{"formula": "YLaMg", "case": "(100)-oriented film, about 8 Å thick, with zinc in place of the outermost magnesium", "xc": "HSE12s+SOC", "remark": "doubtful: this k-mesh is coarse for a metal", "work function [eV]": 3.1}
{"formula": "MnN", "sg": "I4/m", "case": "(110)-oriented surface, 5.3 Å thick", "xc": "DFT-HSE06", "work function [eV]": 5.5}
{"formula": "BaAu2P4", "sg": "Fddd", "case": "(100) surface, 6.5 Å film", "xc": "DFT-PBEsol", "work function [eV]": 4.2}
{"formula": "IrYGe", "sg": "Pnma", "case": "(010)-oriented surface, 8.5 Å thick", "xc": "DFT-r2SCAN", "work function [eV]": 3.7}